Calculated properties

* Hg2Zn3Te2SSe2 (Cm): DFT-PBEsol (remark: doubtful: it includes the strain energy of another functional's geometry) mixing energy relative to Hg2Zn3S3Se2 and Hg2Zn3Te3Se2 in the R3m structure 15.03 meV per atom